Calculated properties

double perovskite Sr2InTaO6; r2SCAN meta-GGA; lattice contribution to the thermal conductivity at 300 K, maximized over direction (Boltzmann equation, r2SCAN functional) 4.21 W/(m K)